Computed values

| Compound | Space group | Theory | Ni d-band mismatch vs. Cu (occupied states) [eV] |
|---|---|---|---|
| orthorhombic NiSnTe | Pmn21, No. 31 | DFT (r2SCAN) | 0.73 |
| orthorhombic nickel monoboride | Pbca, No. 61 | DFT (r2SCAN) | 0.61 |